crystal	symmetry	method	optical absorption per unit volume of a small spherical particle in water between 400 and 700 nm [μm²/μm³]	optical absorption per unit volume of a small spherical particle in water between 700 and 1350 nm [μm²/μm³]
ZnCaSrSi3	Fmmm	r2SCAN	11	11
hafnium lead carbide MAX phase	-	r2SCAN	15	6.5
Al4NiMg	Cmcm	r2SCAN	9.5	3.1
AuZrSc	Pnma	r2SCAN	15	4.8
NiRu4Ir4	I4/mmm	r2SCAN	6.6	1.6
Al2Pt8Si	C2/m	r2SCAN	15	4.4
AlIn2Y2	P4/mbm	r2SCAN	15	5.6
BaIn2Sb2	R-3m	r²SCAN+rVV10	8.9	1.4
Ir3MnZr4	I4/mmm	r2SCAN	17	4.8
InIrSb	F-43m	r2SCAN	21	7.2
InBiS2	P2_1/m	r²SCAN+rVV10	7.2	1.5
Al5Cu5Sr2	Pmmm	r2SCAN	18	6.6
Al5CuPtCa	Imm2	r2SCAN	12	5.1
ZnY2S	Cmcm	r2SCAN	37	6.0
ZrCu9In2	R-3m	r2SCAN	17	3.4
Ta3Al3C	Fd-3m	r2SCAN	12	4.3
Ru4Ta3Ti	Pmmm	r2SCAN	7.6	6.3
AlPd8P2	C2/m	r2SCAN	20	5.1
PdRhMg2	Fm-3m	r2SCAN	21	5.4
ordered ScHf0.5Zr0.5	R3m	r2SCAN	18	5.2
Nb6ZnTe8	P-3	r2SCAN	10	3.0
Ga5Rh2Ba	Immm	r2SCAN	24	5.5
Zn4AgMg	F-43m	r2SCAN	7.7	3.0
CuTa2Te4	Pm	r2SCAN	9.4	7.5
IrRu2Nb3	Cmmm	r2SCAN	7.9	5.1
Bi3AuNi	P2_1/m	r²SCAN+rVV10	12	3.7
HgSbP	P3m1	r²SCAN+rVV10	9.3	5.0
NbTa6	R-3	r2SCAN	18	3.7
Mn3Nb5	P4/mmm	r2SCAN	8.3	3.0
Au4Ag2Pt	C2/m	r2SCAN	24	4.0
Co2Fe	P-3m1	r2SCAN	15	6.0
BaMg13	Fm-3c	r2SCAN	9.6	2.3